DFT results

compound; system; method; remark; Ir 4f7/2 core-level binding energy (CLBE, Fermi-level reference, aligned to one measured peak) [eV]; Ir 4f7/2 binding energy shift relative to the substrate peak [eV]
bare Ir(111) surface; "surface Ir atom (bonded to 9 Ir, and to C of the adsorbate; 0.1 Å above the adsorbate-free surface's top heavy atom) beside reacted AlHMe2 (split into CH3Al (on Ir), H (on Ir) and CH3 (on Ir)), coverage 0.98 per nm²"; RPBE ΔSCF on r2SCAN+rVV10 geometries; "its lab check passed, but had no case like this; other products may be lower"; 60.51; -0.30